Calculated properties

1. Cd₂Hg₄Zn₆Te₉Se₃ (Fmm2): PBEsol alloy formation enthalpy from the Pmm2 parent compounds CdHg₂Zn₃Se₆ and CdHg₂Zn₃Te₆ 2.802 meV/atom